Computed values

r2SCAN run on orthorhombic Ba₂P₂O₇ finished: mean phonon frequency (Ba) = 102 cm-1, mean phonon frequency (P) = 638 cm-1, mean phonon frequency (O) = 489 cm-1
r2SCAN run on ZnPt₃O₆ (Cmmm) finished: mean phonon frequency (Zn) = 138 cm-1, mean phonon frequency (Pt) = 193 cm-1, mean phonon frequency (O) = 530 cm-1
r2SCAN run on RbSm(CO3)2 (C2/c) finished: mean phonon frequency (Rb) = 86 cm-1, mean phonon frequency (Sm) = 138 cm-1, mean phonon frequency (C) = 1008 cm-1, mean phonon frequency (O) = 490 cm-1
r2SCAN run on L21 Co₂ZrSn finished: mean phonon frequency (Co) = 177 cm-1, mean phonon frequency (Zr) = 186 cm-1, mean phonon frequency (Sn) = 151 cm-1
r2SCAN run on ErPt₂Si₂ (P4/nmm) finished: mean phonon frequency (Er) = 90 cm-1, mean phonon frequency (Pt) = 106 cm-1, mean phonon frequency (Si) = 314 cm-1
r2SCAN+U run on monoclinic TiO (C2/m) finished: mean phonon frequency (Ti) = 265 cm-1, mean phonon frequency (O) = 433 cm-1
r2SCAN run on KV5Se8 (Cm) finished: mean phonon frequency = 163 cm-1, Debye temperature of the mean phonon frequency = 312 K, widest phonon gap = 0 cm-1, zero point energy = 30.3 meV/atom, isochoric specific heat at 298 K = 0.356 J/(g K)
r2SCAN run on HfCoAs (Pnma) finished: mean phonon frequency (Hf) = 129 cm-1, mean phonon frequency (Co) = 193 cm-1, mean phonon frequency (As) = 220 cm-1
r2SCAN run on L12 PtCu₃ finished: mean phonon frequency (Pt) = 116 cm-1, mean phonon frequency (Cu) = 170 cm-1
r2SCAN run on NaCuMnSe2 (P3m1) finished: mean phonon frequency (Na) = 143 cm-1, mean phonon frequency (Cu) = 93 cm-1, mean phonon frequency (Mn) = 162 cm-1, mean phonon frequency (Se) = 137 cm-1
r2SCAN+rVV10 run on Sr₂SiTe₂Se₂ (P2₁/m) finished: mean phonon frequency (Sr) = 94 cm-1, mean phonon frequency (Si) = 349 cm-1, mean phonon frequency (Te) = 84 cm-1, mean phonon frequency (Se) = 138 cm-1
r2SCAN+U run on Ca₄Ti₄O₁₁ (P1) finished: mean phonon frequency = 335 cm-1, Debye temperature of the mean phonon frequency = 642 K, widest phonon gap = 10 cm-1, zero point energy = 62.3 meV/atom, isochoric specific heat at 298 K = 0.711 J/(g K)
r2SCAN+rVV10 run on EuPSe₃ (P2₁/c) finished: mean phonon frequency (Eu) = 77 cm-1, mean phonon frequency (P) = 377 cm-1, mean phonon frequency (Se) = 134 cm-1
r2SCAN run on EuCuTeO₆ (P3̄1c) finished: mean phonon frequency (Eu) = 118 cm-1, mean phonon frequency (Cu) = 266 cm-1, mean phonon frequency (Te) = 249 cm-1, mean phonon frequency (O) = 443 cm-1
r2SCAN+rVV10 run on K₄Re₂OCl₁₀ (I4/mmm) finished: mean phonon frequency (K) = 97 cm-1, mean phonon frequency (Re) = 150 cm-1, mean phonon frequency (O) = 518 cm-1, mean phonon frequency (Cl) = 181 cm-1
r2SCAN run on IrSiS (P2₁/c) finished: mean phonon frequency (Ir) = 156 cm-1, mean phonon frequency (Si) = 381 cm-1, mean phonon frequency (S) = 314 cm-1
r2SCAN+rVV10 run on CHKN₂ (P2₁2₁2₁) finished: mean phonon frequency (K) = 121 cm-1, mean phonon frequency (C) = 842 cm-1, mean phonon frequency (N) = 526 cm-1, mean phonon frequency (H) = 1596 cm-1
r2SCAN run on SnTa₃S₆ (P6₃/mcm) finished: mean phonon frequency (Sn) = 72 cm-1, mean phonon frequency (Ta) = 148 cm-1, mean phonon frequency (S) = 303 cm-1
r2SCAN run on scheelite-type ScVO₄ finished: mean phonon frequency (Sc) = 234 cm-1, mean phonon frequency (V) = 390 cm-1, mean phonon frequency (O) = 447 cm-1
r2SCAN+U run on CuMn₂(PO₄)₃ (P1̄) finished: mean phonon frequency (Cu) = 170 cm-1, mean phonon frequency (Mn) = 314 cm-1, mean phonon frequency (P) = 630 cm-1, mean phonon frequency (O) = 511 cm-1
r2SCAN+rVV10 run on gamma-ZnCl₂ finished: mean phonon frequency (Zn) = 150 cm-1, mean phonon frequency (Cl) = 187 cm-1
r2SCAN run on KV₂SbO₈ (Pnma) finished: mean phonon frequency (K) = 99 cm-1, mean phonon frequency (V) = 421 cm-1, mean phonon frequency (Sb) = 234 cm-1, mean phonon frequency (O) = 439 cm-1
r2SCAN+rVV10 run on CuC₁₀N₄H₄S₄Cl₂ (P1̄) finished: mean phonon frequency (Cu) = 163 cm-1, mean phonon frequency (C) = 835 cm-1, mean phonon frequency (N) = 703 cm-1, mean phonon frequency (H) = 1676 cm-1, mean phonon frequency (S) = 319 cm-1, mean phonon frequency (Cl) = 160 cm-1
r2SCAN+U run on TaVO₄ (P2₁/c) finished: mean phonon frequency (Ta) = 165 cm-1, mean phonon frequency (V) = 281 cm-1, mean phonon frequency (O) = 451 cm-1